## CoAgCu(110) surface in C2/m, 10.1 Å thin film
HSE06 results
density of states within about 0.2 eV of the Fermi level: 0.240 states/eV per atom
spin polarisation near the Fermi level: -11.13 %

## tiemannite (mercury(II) selenide), Cr_Hg, 1/16 substitution
LDA results
net spin moment of the cell: 3.926 μB
largest spin moment on one atom: 3.536 μB

## SnSi11 in C222, Sn_Si⁰ (site 2 of 5), calculated in a cell of 48 atoms
TASK results
calculated widest gap near the Fermi level: 0.790 eV
calculated gap between filled and empty levels: 0.790 eV

## Ga3NPAs(010) surface in Imm2, 3.7 Å thin film
PBEsol results
electron affinity: 4.2 eV

## YAu4Sn in P4/mmm, (110) surface, 10.3 Å film
PET-OMat-S (machine-learned potential) results
surface energy: 0.6 J/m2

## Co4NiVS8 in R3m, v_S⁰ (next to 4 Co), pure-element reservoirs, 28-atom supercell
PET-OMat-S (machine-learned potential) results
defect formation energy: 2.4 eV

## AgTe3I in Pmna, Se_Te (3-fold site), 1/24 substitution
HSE06 results
calculated widest gap near the Fermi level: 1.699 eV
calculated gap between filled and empty levels: 1.699 eV

## Co2Pt5Ni5 in C2/m, V_Co⁰, calculated in a cell of 36 atoms
r2SCAN results
density of states within about 0.4 eV of the Fermi level: 0.944 states/eV per atom
spin polarisation near the Fermi level: -61.49 %
net spin moment of the cell: 29.01 μB
largest spin moment on one atom: 2.256 μB

## Sc2ZnSnN4 in Pm, V_Sn⁰, pure-element reservoirs, 32-atom supercell
PBEsol results
defect formation energy: 7.1 eV

## TiWO5(010) surface in Cm, 7.6 Å thin film
HSE06 results
mean distance to the nearest neighbour: 1.754 Å
distance between the film's outermost nuclei: 6.454 Å
shortest distance between two atoms: 1.671 Å

## MgNiSi in I4/mmm
r2SCAN results
density of states within about 0.4 eV of the Fermi level: 0.493 states/eV per atom

## Pb3S2Se in Immm
HSE06 results
calculated smallest direct gap: 0.813 eV

## V4AgS8 in I-4m2
HSE06 results
calculated band gap: 0.0 eV

## TiO2-II in Pbcn, Er substituting for Ti, 1 in 16
r2SCAN results
net spin moment of the cell: 4 μB
largest spin moment on one atom: 3.291 μB

## TiCuSn4(101) surface in P4/mcc, 4.2 Å thin film
PBEsol results
work function: 4.2 eV

## CaBi2O6 in P-31m, (11-20) surface, 5.5 Å film
PBEsol results
ionization energy: 7.2 eV